Q: What does LAK give for Ca2Cu (space group Pnma) (r2SCAN structure, axes b < a < c) (remark: without dispersion, so weakly bound layers or chains may lie too far apart)?
A: The (ρ₀λ)_a, constant mean free path is 20.9 ×10⁻¹⁶ Ω m², the b-axis ρ₀λ figure of merit in the constant-mean-free-path approximation is 16.4 ×10⁻¹⁶ Ω m², the product of bulk resistivity and electron mean free path for current along c, with constant mean free path is 19.7 ×10⁻¹⁶ Ω m² and the resistivity-mean free path product ρλ in the constant-λ approximation (from the orientationally averaged conductivity) is 18.8 ×10⁻¹⁶ Ω m².

Task: estimate the r²SCAN result for ε-Ti₂N (space group P4₂/mnm) (remark: not checked against measurements).
Answer: (ρ₀λ)_a, constant mean free path 20.5 ×10⁻¹⁶ Ω m², product of bulk resistivity and electron mean free path for current along c, with constant mean free path 7.39 ×10⁻¹⁶ Ω m² and direction-averaged ρ₀λ product (constant mean free path approximation) 12.9 ×10⁻¹⁶ Ω m²

Task: estimate the r²SCAN+SOC result for ZrP₂ (space group Pnma) (r2SCAN structure, axes b < a < c).
Answer: (ρ₀λ)_a, constant mean free path 39.0 ×10⁻¹⁶ Ω m², b-axis ρ₀λ figure of merit in the constant-mean-free-path approximation 50.4 ×10⁻¹⁶ Ω m², product of bulk resistivity and electron mean free path for current along c, with constant mean free path 96.4 ×10⁻¹⁶ Ω m² and resistivity-mean free path product ρλ in the constant-λ approximation (from the orientationally averaged conductivity) 53.7 ×10⁻¹⁶ Ω m²

Q: What does r²SCAN+SOC give for beta′-TaRu (r2SCAN structure) (remark: the lattice has imaginary phonons at 295 K in one or more functionals)?
A: The (ρ₀λ)_a, constant mean free path is 7.09 ×10⁻¹⁶ Ω m², the product of bulk resistivity and electron mean free path for current along c, with constant mean free path is 5.04 ×10⁻¹⁶ Ω m² and the resistivity-mean free path product ρλ in the constant-λ approximation (from the orientationally averaged conductivity) is 6.25 ×10⁻¹⁶ Ω m².

Task: estimate the r²SCAN+SOC result for La₃MgBi₅ (space group P6₃/mcm) (r2SCAN structure) (remark: without dispersion, so weakly bound layers or chains may lie too far apart).
Answer: (ρ₀λ)_a, constant mean free path 71.9 ×10⁻¹⁶ Ω m², product of bulk resistivity and electron mean free path for current along c, with constant mean free path 36.5 ×10⁻¹⁶ Ω m² and resistivity-mean free path product ρλ in the constant-λ approximation (from the orientationally averaged conductivity) 54.3 ×10⁻¹⁶ Ω m²

Q: What does LAK give for Ca₂Pd₂Ge (space group Fdd2) (r2SCAN structure, axes c < a < b)?
A: The (ρ₀λ)_a, constant mean free path is 61.9 ×10⁻¹⁶ Ω m², the b-axis ρ₀λ figure of merit in the constant-mean-free-path approximation is 51.4 ×10⁻¹⁶ Ω m², the product of bulk resistivity and electron mean free path for current along c, with constant mean free path is 160 ×10⁻¹⁶ Ω m² and the resistivity-mean free path product ρλ in the constant-λ approximation (from the orientationally averaged conductivity) is 71.7 ×10⁻¹⁶ Ω m².

Task: estimate the r²SCAN result for body-centered tetragonal In (remark: not checked against measurements).
Answer: (ρ₀λ)_a, constant mean free path 7.54 ×10⁻¹⁶ Ω m², product of bulk resistivity and electron mean free path for current along c, with constant mean free path 7.09 ×10⁻¹⁶ Ω m² and direction-averaged ρ₀λ product (constant mean free path approximation) 7.39 ×10⁻¹⁶ Ω m²

Q: What does GGA-PBEsol give for ZrOsGe (space group P-62m) (r2SCAN structure)?
A: The (ρ₀λ)_a, constant mean free path is 34.1 ×10⁻¹⁶ Ω m², the product of bulk resistivity and electron mean free path for current along c, with constant mean free path is 7.42 ×10⁻¹⁶ Ω m² and the resistivity-mean free path product ρλ in the constant-λ approximation (from the orientationally averaged conductivity) is 15.5 ×10⁻¹⁶ Ω m².

Task: estimate the r²SCAN+SOC result for Y₅Si₃C (space group P6₃/mcm) (r2SCAN structure).
Answer: (ρ₀λ)_a, constant mean free path 65.0 ×10⁻¹⁶ Ω m², product of bulk resistivity and electron mean free path for current along c, with constant mean free path 14.8 ×10⁻¹⁶ Ω m² and resistivity-mean free path product ρλ in the constant-λ approximation (from the orientationally averaged conductivity) 30.6 ×10⁻¹⁶ Ω m²

Q: What does GGA-PBEsol give for CaIn₂ (space group P6₃/mmc) (r2SCAN structure)?
A: The (ρ₀λ)_a, constant mean free path is 43.7 ×10⁻¹⁶ Ω m², the product of bulk resistivity and electron mean free path for current along c, with constant mean free path is 96.3 ×10⁻¹⁶ Ω m² and the resistivity-mean free path product ρλ in the constant-λ approximation (from the orientationally averaged conductivity) is 53.4 ×10⁻¹⁶ Ω m².

Q: What does r²SCAN give for CsCl-type LiPd (space group Pm3̄m) (r2SCAN structure)?
A: The ρ₀λ product (constant mean free path approximation) is 10.3 ×10⁻¹⁶ Ω m².

Q: What does r²SCAN give for V2AlC MAX phase (space group P63/mmc) (remark: not checked against measurements)?
A: The (ρ₀λ)_a, constant mean free path is 8.82 ×10⁻¹⁶ Ω m², the product of bulk resistivity and electron mean free path for current along c, with constant mean free path is 31.2 ×10⁻¹⁶ Ω m² and the direction-averaged ρ₀λ product (constant mean free path approximation) is 11.6 ×10⁻¹⁶ Ω m².

Q: What does LAK give for Chevrel-phase Mo₃S₄ (r2SCAN structure)?
A: The (ρ₀λ)_a, constant mean free path is 40.1 ×10⁻¹⁶ Ω m², the product of bulk resistivity and electron mean free path for current along c, with constant mean free path is 33.5 ×10⁻¹⁶ Ω m² and the resistivity-mean free path product ρλ in the constant-λ approximation (from the orientationally averaged conductivity) is 37.6 ×10⁻¹⁶ Ω m².

Task: estimate the r²SCAN+SOC result for MgZn2-type ScRu₂ (r2SCAN structure).
Answer: (ρ₀λ)_a, constant mean free path 14.3 ×10⁻¹⁶ Ω m², product of bulk resistivity and electron mean free path for current along c, with constant mean free path 6.85 ×10⁻¹⁶ Ω m² and resistivity-mean free path product ρλ in the constant-λ approximation (from the orientationally averaged conductivity) 10.5 ×10⁻¹⁶ Ω m²

Task: estimate the r²SCAN result for Ca3Cu2Al7 (space group R-3m) (r2SCAN structure).
Answer: (ρ₀λ)_a, constant mean free path 13.6 ×10⁻¹⁶ Ω m², product of bulk resistivity and electron mean free path for current along c, with constant mean free path 24.0 ×10⁻¹⁶ Ω m² and resistivity-mean free path product ρλ in the constant-λ approximation (from the orientationally averaged conductivity) 15.9 ×10⁻¹⁶ Ω m²

Q: What does GGA-PBEsol give for BaAg₂Ge₂ (space group I4/mmm) (r2SCAN structure)?
A: The (ρ₀λ)_a, constant mean free path is 18.5 ×10⁻¹⁶ Ω m², the product of bulk resistivity and electron mean free path for current along c, with constant mean free path is 11.1 ×10⁻¹⁶ Ω m² and the resistivity-mean free path product ρλ in the constant-λ approximation (from the orientationally averaged conductivity) is 15.2 ×10⁻¹⁶ Ω m².

Task: estimate the GGA-PBEsol result for Ti₃SiC₂ MAX phase (r2SCAN structure).
Answer: (ρ₀λ)_a, constant mean free path 15.7 ×10⁻¹⁶ Ω m², product of bulk resistivity and electron mean free path for current along c, with constant mean free path 15.0 ×10⁻¹⁶ Ω m² and resistivity-mean free path product ρλ in the constant-λ approximation (from the orientationally averaged conductivity) 15.5 ×10⁻¹⁶ Ω m²

Q: What does r²SCAN give for LaRhZn (space group Pnma) (r2SCAN structure, axes b < a < c)?
A: The (ρ₀λ)_a, constant mean free path is 28.5 ×10⁻¹⁶ Ω m², the b-axis ρ₀λ figure of merit in the constant-mean-free-path approximation is 16.4 ×10⁻¹⁶ Ω m², the product of bulk resistivity and electron mean free path for current along c, with constant mean free path is 35.1 ×10⁻¹⁶ Ω m² and the resistivity-mean free path product ρλ in the constant-λ approximation (from the orientationally averaged conductivity) is 24.1 ×10⁻¹⁶ Ω m².

Q: What does LAK give for TlCu2S2 (space group I4/mmm) (r2SCAN structure)?
A: The (ρ₀λ)_a, constant mean free path is 16.5 ×10⁻¹⁶ Ω m², the product of bulk resistivity and electron mean free path for current along c, with constant mean free path is 63.7 ×10⁻¹⁶ Ω m² and the resistivity-mean free path product ρλ in the constant-λ approximation (from the orientationally averaged conductivity) is 21.9 ×10⁻¹⁶ Ω m².

Q: What does r²SCAN give for B33 ZrNi (space group Cmcm) (r2SCAN structure, axes a < c < b) (remark: the lattice has imaginary phonons at 295 K in one or more functionals)?
A: The (ρ₀λ)_a, constant mean free path is 12.3 ×10⁻¹⁶ Ω m², the b-axis ρ₀λ figure of merit in the constant-mean-free-path approximation is 17.4 ×10⁻¹⁶ Ω m², the product of bulk resistivity and electron mean free path for current along c, with constant mean free path is 20.0 ×10⁻¹⁶ Ω m² and the resistivity-mean free path product ρλ in the constant-λ approximation (from the orientationally averaged conductivity) is 15.9 ×10⁻¹⁶ Ω m².

Q: What does GGA-PBEsol give for Ca5Au4 (space group P21/c) (r2SCAN structure, axes c < a < b)?
A: The resistivity-mean free path product ρλ in the constant-λ approximation (from the orientationally averaged conductivity) is 25.8 ×10⁻¹⁶ Ω m².

Task: estimate the GGA-PBEsol result for Ga (space group Cmcm) (r2SCAN structure, axes a < c < b) (remark: the lattice has imaginary phonons at 295 K in one or more functionals).
Answer: (ρ₀λ)_a, constant mean free path 7.61 ×10⁻¹⁶ Ω m², b-axis ρ₀λ figure of merit in the constant-mean-free-path approximation 7.74 ×10⁻¹⁶ Ω m², product of bulk resistivity and electron mean free path for current along c, with constant mean free path 5.54 ×10⁻¹⁶ Ω m² and resistivity-mean free path product ρλ in the constant-λ approximation (from the orientationally averaged conductivity) 6.80 ×10⁻¹⁶ Ω m²

Q: What does r²SCAN give for ZrBeSi (space group P6₃/mmc) (r2SCAN structure)?
A: The (ρ₀λ)_a, constant mean free path is 43.3 ×10⁻¹⁶ Ω m², the product of bulk resistivity and electron mean free path for current along c, with constant mean free path is 39.8 ×10⁻¹⁶ Ω m² and the resistivity-mean free path product ρλ in the constant-λ approximation (from the orientationally averaged conductivity) is 42.0 ×10⁻¹⁶ Ω m².

Task: estimate the r²SCAN+SOC result for PbPt₂O₄ (space group P1̄) (r2SCAN structure, axes a < b < c).
Answer: resistivity-mean free path product ρλ in the constant-λ approximation (from the orientationally averaged conductivity) 35.4 ×10⁻¹⁶ Ω m²